Computed values

Within DFT-r2SCAN, NaKF2 in R-3m is found to have an average volume per atom of 15.1 A^3/atom. Within DFT-r2SCAN, orthorhombic BaSr<sub>3</sub>Co<sub>2</sub>Pd<sub>2</sub>N<sub>2</sub> in Fmmm, No. 69 is found to have an average volume per atom of 20.8 A^3/atom.